When InPb2VO6 (Amm2) is calculated with DFT-PBEsol, the hole conductivity effective mass (directional harmonic mean) is 0.529 m_e.
We ran DFT-r2SCAN on cubic BYNO (Fm-3m) ((001)-plane biaxial strain: +1.5%) (remark: doubtful) and found that its hole conductivity effective mass (directional harmonic mean) is 1.478 m_e.
When trigonal ordered Cd0.875Zn0.125Se (P3m1) (+2.4% shear, axes [11-20] and [0001]) is calculated with DFT-r2SCAN, the hole conductivity effective mass (directional harmonic mean) is 0.283 m_e, the E_strained − E_unstrained is 0.688 meV/atom and the shear stress component is 0.321 GPa.
We ran DFT-PBE on theta-alumina (C2/m) (under uniaxial strain of +3% in the [010] direction) (remark: doubtful) and found that its hole conductivity effective mass (directional harmonic mean) is 5.138 m_e.
When monoclinic ruthenium tetroxide (C2/c) ((100)-plane biaxial strain: +1.5%) is calculated with DFT (LDA) (remark: doubtful), the hole conductivity effective mass (directional harmonic mean) is 1.949 m_e.
We ran PBE+D2 on trigonal ordered MoS1.5Se0.5 (P3m1) (under uniaxial strain of -3% in the [0001] direction) and found that its hole conductivity effective mass (directional harmonic mean) is 0.636 m_e.
When tetragonal HgZnSiSe2S2 (P-4) ((110)-plane biaxial strain: -1.5%) is calculated with PBE+D3(BJ), the hole conductivity effective mass (directional harmonic mean) is 0.565 m_e.
We ran revPBE on AgLi3H8N4 (I-4) (+1.5% biaxial strain in the (001) plane) (remark: doubtful) and found that its hole conductivity effective mass (directional harmonic mean) is 2.620 m_e.
We ran DFT-r2SCAN on a sheet of SnS (remark: doubtful: it relaxed to a cell whose proportions differ from the given one's by over 8%) and found that its hole conductivity effective mass (directional harmonic mean) is 0.907 m_e.
When α-Ga2O3 (R-3c) is calculated with DFT (LDA), the hole conductivity effective mass (directional harmonic mean) is 1.339 m_e.
When HfO2 (P42/nmc) is calculated with DFT-PBEsol (remark: doubtful), the hole conductivity effective mass (directional harmonic mean) is 1.253 m_e.
When monoclinic Sc5InN6 (P2/m) ((001)-plane biaxial strain: +1.6%) is calculated with DFT-PBE, the hole conductivity effective mass (directional harmonic mean) is 0.443 m_e, the E_strained − E_unstrained is 8.160 meV/atom and the ⟨σ∥⟩ (tension positive) is 6.778 GPa.
When SnSi4C5 (Cm) (+1% uniaxial strain along [010]) is calculated with DFT-PBEsol, the hole conductivity effective mass (directional harmonic mean) is 0.642 m_e, the E_strained − E_unstrained is 1.314 meV/atom and the stress along the uniaxial loading direction (positive for tension) is 3.768 GPa.
When monoclinic LiPSe2 (Cc) (+2.4% (100) biaxial strain, out-of-plane dimension fixed) is calculated with DFT-PBE, the hole conductivity effective mass (directional harmonic mean) is 0.813 m_e, the E_strained − E_unstrained is 4.055 meV/atom and the ⟨σ∥⟩ (tension positive) is 1.193 GPa.
We ran DFT-r2SCAN on ScAlO3 (I4/mcm) (remark: doubtful) and found that its hole conductivity effective mass (directional harmonic mean) is 1.119 m_e.
We ran DFT-PBEsol on tetragonal SrAgSF (P4/nmm) and found that its hole conductivity effective mass (directional harmonic mean) is 0.738 m_e.
When rhombohedral Sc3GaO6 (R3) is calculated with DFT-PBEsol (remark: doubtful), the hole conductivity effective mass (directional harmonic mean) is 3.362 m_e.
When orthorhombic CdZn5O6 (Pmm2) ((001)-plane biaxial strain: +1.6%) is calculated with DFT-PBE, the hole conductivity effective mass (directional harmonic mean) is 0.213 m_e, the E_strained − E_unstrained is 1.768 meV/atom and the ⟨σ∥⟩ (tension positive) is 1.357 GPa.
When orthorhombic Ga2AlAs3 (Imm2) (+1.6% strain along the [010] axis, no transverse cell relaxation) is calculated with DFT-PBEsol, the hole conductivity effective mass (directional harmonic mean) is 0.086 m_e.
We ran LAK on orthorhombic ordered KCl0.75Br0.25 (Pmmm) ((010)-plane biaxial strain: -1.2%) (remark: doubtful) and found that its hole conductivity effective mass (directional harmonic mean) is 0.985 m_e.
When CuGaCl4 (Cmmm) (at 2 GPa) is calculated with PBEsol+D3 (remark: doubtful: the gap is so narrow that the bands may be inverted), the hole conductivity effective mass (directional harmonic mean) is 1.881 m_e.
When tetragonal KScZr2O6 (P4/mmm) is calculated with DFT-PBE (remark: doubtful), the hole conductivity effective mass (directional harmonic mean) is 1.279 m_e.
When triclinic SnSeS (P1) ((001)-plane biaxial strain: +1%) is calculated with DFT (LDA), the hole conductivity effective mass (directional harmonic mean) is 0.518 m_e, the E_strained − E_unstrained is 1.842 meV/atom and the ⟨σ∥⟩ (tension positive) is 1.256 GPa.
We ran mBJ on Mg2ZrGeO6 (R3) (remark: doubtful) and found that its hole conductivity effective mass (directional harmonic mean) is 2.086 m_e.